Computed values

Compound & Symmetry & Case & Theory & Er displacement from the ideal lattice site [angstrom] \\
\hline
3C-SiC & F-43m & Er on Si's site, neutral, 1 unpaired electron & r2SCAN & 0.15 \\